| Formula | Symmetry | Method | Result |
|---|---|---|---|
| Ti2CoPt2CuAl2 | P-4m2 | DFT (r2SCAN) | mean Bader charge (Ti) 1.50 e; mean Bader charge (Co) -0.55 e; mean Bader charge (Pt) -2.74 e; mean Bader charge (Cu) -0.57 e; mean Bader charge (Al) 1.80 e |
| LaCoN3 | P-1 | DFT (r2SCAN) | mean Bader charge (La) 1.92 e; mean Bader charge (Co) 0.57 e; mean Bader charge (N) -0.83 e |
| Ba3Mn2TaO9 | C2/m | r2SCAN+U | mean Bader charge (Ba) 1.58 e; mean Bader charge (Mn) 1.91 e; mean Bader charge (Ta) 2.94 e; mean Bader charge (O) -1.28 e |
| LaPd8Pt4 | I4/mmm | DFT (r2SCAN) | mean Bader charge (La) 1.77 e; mean Bader charge (Pd) -0.06 e; mean Bader charge (Pt) -0.33 e |